First-principles data

Task: estimate the transition-state theory on optB88-vdW//r2SCAN+rVV10 result for the reaction Ru(C6H6)(chd) → C12H13Ru* + H* (by C-H scission; Ru(C6H6)(chd) = (benzene)(1,3-cyclohexadiene)ruthenium) at a full inhibitor layer of butanethiol (bound by BuSH → C4H9S* + ½ H2; 5.7 per nm²), less one molecule per cell, on bare Ru(0001) (1.57 nm² cell, gas at 10 Pa) (remark: not checked against measurements; an unconfirmed saddle; with estimated vibrations).
Answer: Arrhenius activation energy for reaction from the adsorbed state (250 °C) 1.50 eV, log10[k(250 °C)/s⁻¹] for the adsorbed precursor state reacting -1.6, common logarithm of the rate coefficient for the reverse process (per second) at 250 °C 5.5 and log10 of the probability of reaction per gas-surface collision at 250 °C -12.5

Task: estimate the r2SCAN ΔSCF on r2SCAN+rVV10 geometries result for a C atom (bonded to 3 H and C) of intact adsorbed MeCHO on bare Co(0001) (coverage 1.19 per nm²).
Answer: C 1s BE (vs. EF, one-point calibration to experiment) 284.52 eV

Q: What does r2SCAN meta-GGA give for an In atom (bonded to 6 O; to 5 O without the defect; 3.64 Å from the defect) at interstitial H (charge -1; as H on metal; nearest metals Ga at 1.6 Å, Zn at 2.4 Å, In at 2.7 Å, In at 3.3 Å and In at 3.3 Å) in amorphous InGaZnO_x (In/Ga/Zn molar ratio 2/1/1) (remark: such values missed their lab check, which had only other elements; a learned potential made the glass; usually not the lowest form at this charge; the sign means little, as η is near 1)?
A: The ¹¹⁵In quadrupolar coupling constant C_Q is 204 MHz and the electric field gradient asymmetry parameter is 0.91.

Q: What does r2SCAN meta-GGA give for C at the Σ11 (113)[1-10] symmetric tilt grain boundary in bcc Mo (areal solute density 1/0.99 nm⁻²) (remark: not checked against measurements)?
A: The E_seg^FS of an interstitial solute from bulk Mo, solute kept at its as-cleaved position (negative = bound) is -2.20 eV.